First-principles data

Task: estimate the r²SCAN+D3(BJ) result for In5AlP4As2 (P3m1).
Answer: ΔH_f -0.39 eV/atom

Q: What does r2SCAN give for Mg₂TeSe (P4/mmm, no. 123) (3/3 superlattice)?
A: The ΔH_f is -1.19 eV/atom.

Task: estimate the PBEsol result for La₄Se₅S (Pm, no. 6).
Answer: ΔH_f -2.00 eV/atom

Task: estimate the PBEsol result for Mg2CdHgS2Se2 (Pmm2).
Answer: ΔH_f -0.85 eV/atom

Q: What does r2SCAN give for Au₂ZnAsS₄ (I4̄2m, no. 121)?
A: The ΔH_f is -0.10 eV/atom.

Q: What does PBEsol give for PtNi₃Si₂ (P4mm, no. 99)?
A: The ΔH_f is -0.63 eV/atom.

Task: estimate the r2SCAN result for CaInAlS₄ (Cmcm, no. 63).
Answer: ΔH_f -1.43 eV/atom

Q: What does r2SCAN give for CdTi₂Mo (P4/mmm, no. 123)?
A: The ΔH_f is -0.14 eV/atom.

As measured, YSi (Cmcm) has a formation enthalpy of -135 kJ/mol (298 K).
Task: estimate the PBEsol result for CrB-type yttrium monosilicide (Cmcm, no. 63).
Answer: ΔH_f -0.93 eV/atom

Task: estimate the r2SCAN result for MgZn₄O₅ (R3m, no. 160).
Answer: ΔH_f -1.87 eV/atom

Task: estimate the PBEsol result for CsRb₅Au₂Br₄ (C2/m, no. 12).
Answer: ΔH_f -1.26 eV/atom

Q: What does HSE06 give for Y2GaSi2 (Immm)?
A: The ΔH_f is -0.79 eV/atom.